First-principles data

rev-vdW-DF2 run on reaction chd* → cyclo[CH2CHCHCHCHCH]* + H* on Ru(0001) precovered with 1.3 dmpd per nm², 1.59 nm² cell, chd: 1,3-cyclohexadiene, dmpd: 2,4-dimethylpentadienyl (remark: this method missed its lab check on clean surfaces' barriers) finished: E_a from the adsorbed reactant = 0.15 eV
r2SCAN+rVV10//rev-vdW-DF2 run on reaction AlCl3* → AlCl2* + Cl* on Al-terminated RuAl(100) precovered with 1.9 tmm per nm², 1.07 nm² cell, tmm: trimethylenemethane (remark: the same calculation in rev-vdW-DF2 missed its lab check on clean surfaces' barriers; the saddle has no imaginary mode on a rigid slab; the saddle is mainly another motion than the bond's breaking) finished: E_a from the adsorbed reactant = 1.32 eV, transition-state energy referenced to the vapor-phase reactant = -1.40 eV